Simulation summary

crystal; space group; method; remark; electron effective mass m* [m₀]
Be2SnTe5Zn2; Imm2, orthorhombic; TASK; -; 0.59
BGaInSb3; Cc, monoclinic; DFT (PBEsol); -; 0.25
Cd2Be2SSe3; Amm2; DFT-LDA; -; 0.15
O3S3Sn4; Cm, monoclinic; HLE17; -; 0.55
InN4Sc2Y; P2/m, monoclinic; WC; -; 0.27
YSi2TaSe8; I-4m2; r2SCAN+D3(BJ); -; 0.23
Cd4MgS4Se; I-4, tetragonal; PBEsol+D3(BJ); -; 0.15
AlIn3P3Sb; R3m, rhombohedral; r2SCAN meta-GGA; -; 0.11
Li2GaVO4; I-4; HSEsol; -; 0.93
RbLiO; P4/nmm; AK13; -; 0.79
PbS2SeSn2; Cmc21, orthorhombic; DFT (PBEsol); -; 0.21
RbAgTl2BrCl3; Pm; EV93; -; 0.43
CdLi2Se2SiTe2; Fmm2, orthorhombic; HSE06 hybrid DFT; doubtful; 0.26
BaLa2O6Zr; R3, rhombohedral; DFT (PBEsol); -; 0.59
CdZn2S3; P3m1; DFT-LDA; -; 0.15
Mg2O4Zr; C2/m, monoclinic; DFT (PBEsol); -; 0.74
C2SiTi; R3m, rhombohedral; HISS; doubtful; 0.81
LaNbS4; P2/c, monoclinic; TASK; -; 1.19
In2GaAlS4; I-4; r2SCAN meta-GGA; -; 0.41
I2Mg2Se; P-3m1, trigonal; r2SCAN+D4; -; 0.39
NaAgCaSnS4; I-4; vdW-DF3-opt2; -; 0.34
Au2BeS4Si; I-4, tetragonal; r2SCAN meta-GGA; -; 0.22
F6SrV; R-3m, rhombohedral; r2SCAN-L; doubtful; 8.44
BaAs2P; C2/m; HISS; -; 0.42